LaYAu8Ag4 [P4/mmm] was studied in r²SCAN-L (remark: doubtful: it includes the strain energy of another functional's geometry), where its E_mix (ref. LaAu4Ag2 and YAu4Ag2, both I4/mmm) equals 1.071 meV atom⁻¹.